At the r2SCAN+rVV10 level, the NaMgCuF6(11-20) surface [P312] (10.3 Å film) (remark: doubtful: the run may have ended in a false, metastable or unconverged electronic or spin state) shows a calculated VBM–CBM gap of 1.11 eV.
At the DFT-HSE06 level, the LaRuNiGa2(100) surface [P4/nmm] (8.7 Å film) shows a calculated VBM–CBM gap of 0.00 eV.